DFT results

SrNi2Si2 (Cmcm, No. 63)
functional: r²SCAN
interband contribution to ε2 at 0.5 eV: 23
interband contribution to ε2 at 0.75 eV: 17
interband contribution to ε2 at 1 eV: 16
interband contribution to ε2 at 1.25 eV: 20
interband contribution to ε2 at 1.5 eV: 20
interband contribution to ε2 at 2 eV: 17

Sc5CuAl4 (P4/mmm)
functional: r²SCAN
interband contribution to ε2 at 0.5 eV: 44
interband contribution to ε2 at 0.75 eV: 36
interband contribution to ε2 at 1 eV: 34
interband contribution to ε2 at 1.25 eV: 25
interband contribution to ε2 at 1.5 eV: 23
interband contribution to ε2 at 2 eV: 20